Simulation summary

## intermetallic Sc4RuPt2 in R-3m, no. 166, 99Ru Mössbauer spectroscopy
DFT (r2SCAN) results
Ru Mössbauer isomer shift with respect to ruthenium metal: -0.18 mm/s
quadrupole coupling eQV_zz at the Ru site: 0.01 mm/s

## intermetallic Y2RuGa2 in C2/m, no. 12, 99Ru Mössbauer spectroscopy
DFT (r2SCAN) results
Ru Mössbauer isomer shift with respect to ruthenium metal: -0.30 mm/s
quadrupole coupling eQV_zz at the Ru site: -0.35 mm/s
Ru-site Vzz: -4.50 ×10²¹ V/m²
EFG asymmetry parameter η at the Ru site: 0.91

## intermetallic Sc5RuPt4 in P4/mmm, no. 123, 99Ru Mössbauer spectroscopy
DFT (r2SCAN) results
Ru Mössbauer isomer shift with respect to ruthenium metal: -0.12 mm/s
quadrupole coupling eQV_zz at the Ru site: 0.37 mm/s
Ru-site Vzz: 4.81 ×10²¹ V/m²
EFG asymmetry parameter η at the Ru site: 0.00

## intermetallic Ru2CuZn9 in P4/mmm, no. 123, 99Ru Mössbauer spectroscopy
DFT (r2SCAN) results
Ru Mössbauer isomer shift with respect to ruthenium metal: -0.68 mm/s
quadrupole coupling eQV_zz at the Ru site: -0.31 mm/s
Ru-site Vzz: -3.96 ×10²¹ V/m²
EFG asymmetry parameter η at the Ru site: 0.00

## YRuSb (yttrium ruthenium antimonide) in Pnma, no. 62, 99Ru Mössbauer spectroscopy
DFT (r2SCAN) results
Ru Mössbauer isomer shift with respect to ruthenium metal: -0.58 mm/s
quadrupole coupling eQV_zz at the Ru site: 0.57 mm/s
Ru-site Vzz: 7.37 ×10²¹ V/m²
EFG asymmetry parameter η at the Ru site: 0.84

## Ca4Mn3RuSi4 (calcium manganese ruthenium silicide) in P-4m2, no. 115, 99Ru Mössbauer spectroscopy
DFT (r2SCAN) results
Ru Mössbauer isomer shift with respect to ruthenium metal: -0.28 mm/s
quadrupole coupling eQV_zz at the Ru site: 0.16 mm/s
Ru-site Vzz: 2.03 ×10²¹ V/m²
EFG asymmetry parameter η at the Ru site: 0.00

## ScRu2Al2 in P4/mbm, 99Ru Mössbauer spectrum
DFT (r2SCAN) results
Ru Mössbauer isomer shift with respect to ruthenium metal: -0.33 mm/s
quadrupole coupling eQV_zz at the Ru site: -0.85 mm/s
Ru-site Vzz: -11.0 ×10²¹ V/m²
EFG asymmetry parameter η at the Ru site: 0.00

## C13H15Cl2NO3Ru in P-1, no. 2, 99Ru Mössbauer spectroscopy
r2SCAN+rVV10 results
Ru Mössbauer isomer shift with respect to ruthenium metal: -0.65 mm/s
quadrupole coupling eQV_zz at the Ru site: 0.66 mm/s
Ru-site Vzz: 8.51 ×10²¹ V/m²
EFG asymmetry parameter η at the Ru site: 0.41

## intermetallic Y8RuCu2 in C2/m, no. 12, 99Ru Mössbauer spectroscopy
DFT (r2SCAN) results
Ru Mössbauer isomer shift with respect to ruthenium metal: 0.07 mm/s
quadrupole coupling eQV_zz at the Ru site: 0.38 mm/s
Ru-site Vzz: 4.96 ×10²¹ V/m²
EFG asymmetry parameter η at the Ru site: 0.84

## La5Ru3Ge2 (lanthanum ruthenium germanide) in I213, no. 199, 99Ru Mössbauer spectroscopy
DFT (r2SCAN) results
Ru Mössbauer isomer shift with respect to ruthenium metal: -0.09 mm/s
quadrupole coupling eQV_zz at the Ru site: 1.15 mm/s
Ru-site Vzz: 14.8 ×10²¹ V/m²
EFG asymmetry parameter η at the Ru site: 0.93

## intermetallic Sc3CoRu2Ga3 in P-62m, no. 189, 99Ru Mössbauer spectroscopy
DFT (r2SCAN) results
Ru Mössbauer isomer shift with respect to ruthenium metal: -0.04 mm/s
quadrupole coupling eQV_zz at the Ru site: 0.31 mm/s
Ru-site Vzz: 4.06 ×10²¹ V/m²
EFG asymmetry parameter η at the Ru site: 0.00

## intermetallic HfRuPtGa in I-4m2, no. 119, 99Ru Mössbauer spectroscopy
DFT (r2SCAN) results
Ru Mössbauer isomer shift with respect to ruthenium metal: -0.45 mm/s
quadrupole coupling eQV_zz at the Ru site: 0.26 mm/s
Ru-site Vzz: 3.37 ×10²¹ V/m²
EFG asymmetry parameter η at the Ru site: 0.00